formula; symmetry; case; theory; remark; result
gaseous TaO2F; -; name: fluorodioxotantalum; B2GP-PLYP-D3(BJ)//ωB97X-D3(BJ); not checked against measurements; "ionization energy (adiabatic) 10.70 eV; EA (vertical) 2.49 eV; EA_adiab 2.62 eV; negative-ion vertical detachment energy 2.76 eV"
AlCl3 adsorbed on amorphous SiO2 functionalized with Si-CH3 groups at 4.1 per nm²; -; not dissociated, surface concentration 0.69E14 cm-2; RPA@PBEsol//r2SCAN+rVV10; "not checked against measurements; one small patch, and a learned potential made the glass; counts from the monomer, though the vapour can be largely dimers"; ΔE_ads (negative means binding) -1.14 eV
amorphous HfO2 with 6.7×10¹⁴ OH/cm²; -; "reaction C3H9OSi* + H2O → C3H10OSi + OH* at a full inhibitor layer of methoxytrimethylsilane (bound by SiMe3(OMe) + H* → SiC3H9* + CH4O; 2.5 per nm²), A = 1.19 nm² per cell"; rev-vdW-DF2//r2SCAN+rVV10; "r2SCAN+rVV10 missed its lab check on layers' densities and losses; one patch of a glass that a learned potential made"; "activation barrier from the adsorbed state 0.99 eV; E_TS − E(separated reactants) 0.14 eV; energy of the adsorbed products relative to the separated reactants -0.17 eV; energy of the separated products relative to the separated reactants 0.45 eV; by-product desorption energy 0.61 eV"
monoclinic zirconium oxide; P21/c, no. 14; chlorine atom occupying an oxygen lattice site adjacent to a vacant oxygen site, charge -2, spin 1/2, on the O site with 4 Zr at a mean 2.21 Å and the O site with 3 Zr at a mean 2.09 Å, about C1 symmetry, nucleus: Zr with 6 O at 2.06 to 2.26 Å, 3.47 Å from the atom with the most spin; DD-PBE0 on HSE06 geometries; not checked against measurements; ⁹¹Zr quadrupole coupling constant C_Q -37.7 MHz